First-principles data

orthorhombic Hf3KO5N (Pmc21)
functional: PBE
ρ_calc: 8.58 g/cm^3
energy relative to the most stable decomposition products: 107 meV/atom
energy of cohesion: 6.87 eV per atom

β-RuP4 (P-1), start: r²SCAN
functional: GW (G₀W₀@r2SCAN)
calculated electronic band gap: 1.6 eV
experiment: band gap = 0.64 eV (h, triclinic, powder, 400 to 550 K, thermal gap, twice the resistivity activation energy, resistivity vs temperature)

LiCuMoO4 (I-4)
functional: PBE
formation energy per atom: -1.7 eV per atom

tetragonal ordered Zr0.5Ti0.5FeCo2 (P4/mmm)
functional: r2SCAN
maximum atomic magnetic moment μ_max: 3.23 μB
μ_0M_s: 1.26 T
spin polarization ratio at the Fermi energy (absolute value): 41 %
min(E_non-FM) − E_FM: 225.4 meV per magnetic atom